Calculated properties

rhombohedral Na2Th2P3F (No. 160) by GW (G0W0 from r2SCAN) → theoretical energy band gap 1.73 eV
tetragonal LuIn2Al (No. 123) by DFT (r2SCAN) → E_f -0.37 eV per atom
tetragonal RbRuP (No. 129) by DFT (r2SCAN) → intrinsic resistivity at 300 K 30.9 μΩ cm
alpha-CaSiO3 (No. 15) by DFT (r2SCAN) (remark: without LO-TO splitting) → highest optical phonon frequency at Γ 1171 cm⁻¹